Calculated properties

[rev-vdW-DF2//r2SCAN+rVV10] (101)-oriented α-cristobalite SiO2 with 4.9 single surface silanol groups per square nanometer, etch step (*CH2)Si(CH3)3 + H2O(g) → *CH3 + Si(CH3)3(OH)(g) (H2O breaking the last Si-C back bond), computational cell spanning 1.63 nm² in the surface plane (remark: r2SCAN+rVV10 missed its lab check on barriers): activation barrier (from the adsorbed state) = 1.94 eV, transition-state energy (relative to the separated reactants) = 1.34 eV, reverse barrier (from the adsorbed products) = 2.66 eV